With HSE06 at r2SCAN's lattice, we obtain for the carbon self-interstitial neighboring substitutional boron on the silicon site in 4H-carborundum (polytype 4H, total charge Q = 0, local symmetry Cs) a d_min(B–C) at the defect of 1.460 Å.
Calculations on the boron interstitial in C (carbon) [Fd-3m] (defect charge +1, Cs symmetry, near-C2v geometry) with HSE06 at r2SCAN's lattice (remark: the structure may be metastable in r2SCAN) yield a d_min(B–C) at the defect of 1.323 Å.